Simulation summary

1. IrCu4Zn (space group #65): r2SCAN interband ε2 (0.5 eV) 51, interband ε2 (0.75 eV) 36, interband ε2 (1 eV) 32, interband ε2 (1.25 eV) 30, interband ε2 (1.5 eV) 26, interband ε2 (2 eV) 25